First-principles data

Cs2Rb2HgSb2 [R-3m], -1% biaxial strain in the (0001) plane | HSE06 | calculated band gap E_g 1.27 eV
RbGaAsH [P63mc] | HSE06 | calculated band gap E_g 1.85 eV